| Compound | Space group | System | Method | Result |
|---|---|---|---|---|
| Sn3AgHf5 | #193 | neutral Hf-on-Sn antisite defect (Hf(Sn)), 36-atom cell | GGA-PBEsol | DOS near E_F (about ±0.4 eV) 0.718 states/eV per atom |
| Pd2Ta | #69 | - | LDA | DOS near E_F (about ±0.4 eV) 0.560 states/eV per atom |
| V2NbS6 | #162 | - | TM | DOS near E_F (about ±0.4 eV) 0.589 states/eV per atom; spin polarization around the Fermi energy 46.75 %; largest local spin magnetic moment μ_spin 1.112 μ_B |
| MoWTa2C4 | #156 | - | mTASK | DOS near E_F (about ±0.4 eV) 0.424 states/eV per atom |